Computed values

Q: What does PBEsol ΔSCF on r2SCAN+rVV10 geometries give for a C atom (in C4F4; bonded to 2 C, and to Ni and Al of the surface) of reacted hexafluorobutadiene (split into 2 × F (on Al) and C4F4 (on Al and Ni)) on bare NiAl(110) (coverage 1.08 per nm²) (remark: not checked against measurements; other products may be lower)?
A: The core-level C 1s binding-energy shift (relative to C bonded to 2 C and F in gaseous C4F6, after adding the adsorbate-free surface's work function) is -4.96 eV.

Task: estimate the transition-state theory on r2SCAN+rVV10 result for the reaction B-N + H2 → B-H + H-N of one molecule with one B-N bond in sp²-bonded a-BN (at one 1.51 Å bond selected for low transition-state and product energies, attacked B coordinated by 3 N, leaving N by 3 B, B–N–B angles of 105° and 135° to the breaking bond) (remark: not checked against measurements; the glass is a bond-switching model; the highest of 3 saddles; no tunnelling or back reaction).
Answer: lg A at 25 °C (prefactor A in s⁻¹, incl. ZPVE contribution) 12.9, log10 of the rate constant in s⁻¹ from the pre-reaction complex at 400 °C 5.3, base-10 logarithm of the per-bond reaction rate in s⁻¹ under equilibrium with the gas phase (p = 1 bar, T = 400 °C) -1.6, lg A at 400 °C (prefactor A in s⁻¹, incl. ZPVE contribution) 12.8, log10 of the rate constant in s⁻¹ from the pre-reaction complex at 900 °C 8.4 and base-10 logarithm of the per-bond reaction rate in s⁻¹ under equilibrium with the gas phase (p = 1 bar, T = 900 °C) 2.2

Task: estimate the rev-vdW-DF2 result for the reaction Ir(MeCp)(chd)* → Ir(chd)* + (MeCp)* on Ir(111) precovered with 1.2 (MeCp) per nm² (1.61 nm² cell, chd: 1,3-cyclohexadiene) (remark: this method missed its lab check on clean surfaces' barriers; the path may rise further; any barrier to entering the layer is left out; only an estimate, as no saddle converged).
Answer: E_TS − E(gas-phase reactant) 0.04 eV

Task: estimate the HSE06 on r2SCAN+rVV10 geometries result for tetragonal (P42/nmc) ZrO2 with Ce on 6.25% of the cation sites, with the dopants filling adjacent cation planes in turn, normal to the polar phase's b axis (stress-free, Zr30Ce2O64 cell) (remark: not checked against measurements).
Answer: computed band gap (counting any defect levels) 4.3 eV

Q: What does rev-vdW-DF2 on r2SCAN+rVV10 geometries give for the reaction Mg-O + H2O → Mg-OH + H-O of one molecule with one Mg-O bond in amorphous MgAl2O4 (lowest found in a search over such bonds) (remark: the same calculation in r2SCAN+rVV10 missed its lab check on reaction energies; a learned potential made the glass; the search is unsure in glasses with a metal; includes a lasting rearrangement of the glass)?
A: The reaction energy ΔE referenced to the isolated molecule and the bare glass, negative if favorable is -0.88 eV.

Q: What does PBE0-D3(BJ)/SMD//B3LYP-D4 give for aq. HO₂⁻ oxidation of Ge(OH)₃-SnH₃ (Ge-Sn bond, cluster model for GeSn) (3 additional explicit water molecules, 1 M etchant, stepwise oxidation) (remark: this method missed its lab check)?
A: The effective activation Gibbs energy at 25 °C (maximum rise above the lowest preceding minimum, reactants included) is 50.2 kJ mol⁻¹ and the log10 of the Eyring rate constant per bond (s⁻¹) at 25 °C and 1 M etchant is 4.0.

Q: What does rev-vdW-DF2//r2SCAN+rVV10 give for the reaction N-H* + MoO2Cl2 → N-MoO2Cl* + HCl at a full inhibitor layer of pivalic acid (bound by tBuCOOH + NH2* → C5H9O2* + NH3; 3.4 per nm²) on amorphous Si₃N₄ with 4.3 NH₂ and 4.3 NH per 100 Å² of surface (supercell area of 1.16 nm²) (remark: not checked against measurements; from a constrained structure, not a true saddle; its edge-sharing tetrahedra may be unusually reactive; one patch of a glass that a learned potential made; the slab has a lower form)?
A: The E_TS relative to the separated reactants is 3.22 eV and the activation energy from the adsorbed state is 3.50 eV.

Task: estimate the LAK on r2SCAN geometries result for a metal with a share of the trapped electrons at an O vacancy (charge 0) in a-InGaZnO₄ (cooling rate 270 K/ps) (remark: such values missed their lab check, which had only other elements; a learned potential made the glass; some sites aren't minima in HSE06; some sites include a lasting rearrangement of the glass).
Answer: mean absolute nuclear quadrupole coupling constant C_Q of indium-115 across 28 sites where that atom is indium 245 MHz, min abs(C_Q) for ¹¹⁵In over 28 sites where that atom is In 112 MHz, highest absolute value of C_Q(¹¹⁵In) across 28 sites occupied by indium 406 MHz, 1σ spread in the magnitude of C_Q(¹¹⁵In) across 28 In sites 83 MHz, unsigned ¹¹⁵In QCC (C_Q), avg. of the 5 sites with In–O CN of 3 312 MHz and unsigned ¹¹⁵In QCC (C_Q), avg. of the 16 sites with In–O CN of 4 230 MHz

Q: What does r2SCAN+rVV10 give for hexafluoroacetylacetone (enol) adsorbed on Mo(110), with half a layer of O in threefold hollows (2×1) (molecular adsorption, coverage 0.89 nm⁻²) (remark: at best metastable, as a reacted form is lower in r2SCAN+rVV10)?
A: The surface preparation energy (distortion to the adsorption geometry) is 0.57 eV, the E_def(adsorbate) is 4.01 eV, the adsorbate-surface interaction energy E_int at the adsorbed geometry is -6.18 eV and the E_c^nl contribution to E_ads is -0.86 eV.

Q: What does r2SCAN give for a Cu-on-N substitution (Cu_N) in tetragonal Mo₂N (I4₁/amd) (remark: not checked against measurements; the host's order may not be its lowest; the perfect host can distort, which makes this less sure)?
A: The solution energy of Cu relative to bulk Cu and N₂ is 4.50 eV.

Task: estimate the rev-vdW-DF2 result for the reaction Al(CH3)Cl* → Al(CH3)* + Cl* on Rh(111) (remark: this method puts whole depositions too far uphill).
Answer: reaction energy for separately adsorbed reactants and products -0.20 eV

Task: estimate the HSE06 result for a Si atom (bonded to 1 O at 1.67 Å, 1 Si at 2.28 Å and 1 Ge at 2.38 Å; 3.5 Å from the defect's centre; 0.5 Å into the amorphous SiO2 from the interface) at an O vacancy with added F (charge 0; spin moment 1 μB; 3.8 Å into the amorphous SiO2 from the interface) in a stack of SiO2 on Si0.75Ge0.25(001) strained to Si (remark: one small model of the interface; the alloy is an ordered stand-in).
Answer: ground-state Si partial charge from intrinsic atomic orbitals 0.53 e

Task: estimate the ωB97X-D3(BJ) result for gaseous WO(BCl2O)Cl3.
Answer: dipole moment 0.94 D

Task: estimate the r2SCAN ΔSCF on r2SCAN+rVV10 geometries result for an N atom (bonded to 2 C and Al, and to Si of the surface) of intact adsorbed Al(NMe2)3 on non-crystalline SiO₂ carrying 4.1 OH per nm² of surface (surface coverage 0.69 nm⁻²) (remark: its lab check passed, but had no case like this; one small patch, and a learned potential made the glass; the surface is metastable, as it has a lower form; at best metastable, as a reacted form is lower).
Answer: BE(N 1s) relative to E_vac of the surface prior to adsorption (single-line experimental calibration) 404.29 eV

Q: What does r2SCAN+rVV10 give for the etch step (*Ge)(*Si)(*SiCl)SiCl + HCl(g) → (*Si)(*SiCl)SiCl2 + *GeH (HCl breaking the Si-Ge back bond; Ge in place of one of the site's Si neighbours) on Si(100)-(2×1), with one Cl on each dimer atom (1.18 nm² cell)?
A: The Si-Cl distance at the transition state (a bond that the reaction forms) is 2.91 Å, the Ge-H distance at the transition state (a bond that the reaction forms) is 1.76 Å, the scissile Cl–H bond length in the transition structure is 1.81 angstrom, the scissile Si–Ge bond length in the transition structure is 2.78 angstrom and the TS imag. freq. (lower limit) is 500 1/cm.

Task: estimate the RPBE on rescaled r2SCAN geometries result for a freestanding 1.12 nm thick membrane with (111) surface orientation, made of cubic RhAl (Pm3̄m) (13 atomic layers, Al-terminated on both sides, T = 300 K, transport along [12̄1]) (remark: not checked against measurements).
Answer: ballistic electrical conductance per unit width with a rigid -0.2 eV shift of the Fermi level 8.30 G₀/nm, ballistic electrical conductance per unit width with a rigid -0.1 eV shift of the Fermi level 8.38 G₀/nm, ballistic electrical conductance per unit width with a rigid +0.1 eV shift of the Fermi level 7.32 G₀/nm and ballistic electrical conductance per unit width with a rigid +0.2 eV shift of the Fermi level 5.38 G₀/nm